DFT results

DFT (r2SCAN) predicts that CuGa4Sr (Cmcm) has a Cu 3d PDOS per atom integrated over occupied states of 9.7, a Cu 3d-band center vs. E_F (occupied states) of -3.80 eV, a Ga 4s PDOS per atom integrated over occupied states of 1.3, a Ga 4s-band center vs. E_F (occupied states) of -5.95 eV, a Ga 4p PDOS per atom integrated over occupied states of 2.2 and a Ga 4p-band center vs. E_F (occupied states) of -3.18 eV.
DFT (r2SCAN) predicts that Cr4MnS8Zn (F-43m) has a Zn 3d PDOS per atom integrated over occupied states of 10, a centroid of the occupied Zn 3d PDOS (E_VBM = 0) of -6.84 eV, a Mn 3d PDOS per atom integrated over occupied states of 5.3, a centroid of the occupied Mn 3d PDOS (E_VBM = 0) of -2.62 eV, a Cr 3d PDOS per atom integrated over occupied states of 4.7 and a centroid of the occupied Cr 3d PDOS (E_VBM = 0) of -2.25 eV.